Compound	Space group	Functional	Remark	Formation energy from the elements [eV/atom]	measured
Hf2IrTa	P4/mmm	hybrid DFT (HSE06)	-	-0.51	-
Cs3HO4S	P-43m	DFT (r2SCAN)	-	-1.61	-
HfPd10Ta	C2/m	DFT (r2SCAN)	-	-0.53	-
Ag3Au2In	P-6m2	r²SCAN+SOC	doubtful: it includes the strain energy of another functional's geometry	0.00	-
Zn2SnSeS3	Cm	DFT (LDA)	-	-0.63	-
titanium ditelluride	I4/mmm	SCAN+rVV10	-	-0.33	TiTe2 (P-3m1): formation enthalpy = -50.9 kcal/mol
Cs3TeO3F3	R3	MS0	-	-2.08	-
CsGa2O4Rb	I-4	DFT-PBEsol	-	-1.85	-
Mo3Nb2Si	Cmmm	DFT-PBEsol	-	-0.18	-
Al6NP4As	P3m1	DFT (r2SCAN)	-	-0.67	-
Ba4NiZn	P4/mmm	optPBE-vdW	-	-0.09	-
Sr2GeI6	R-3m	r²SCAN+D3(BJ)	-	-1.63	-
C3Hf2NV2	Pmmm	DFT-PBEsol	-	-0.84	-
BrCl3PdTl2	Amm2	hybrid DFT (HSE06)	-	-0.94	-
GeNbY	P4/nmm	DFT-PBEsol	-	-0.70	-
Y3PdIn2	P-3m1	PET-OMAD-S (machine-learned potential)	-	-0.60	-